compound & case & method & remark & C_Q (e²qQ/h) of ⁶⁷Zn [MHz] \\
\hline
melt-quenched amorphous InGaZnO4 (quench rate 3 K/ps) & Zn atom (bonded to 4 O; 3.81 Å from the defect) at an O vacancy (charge 0; the missing O was bonded to 1 In, 1 Ga and 2 Zn; nearest metals Zn at 1.4 Å, Zn at 1.7 Å, In at 2.3 Å, Ga at 2.7 Å and Ga at 3.1 Å) & LAK on r2SCAN geometries & such values missed their lab check; a learned potential made the glass; includes a lasting rearrangement of the glass & 25.5 \\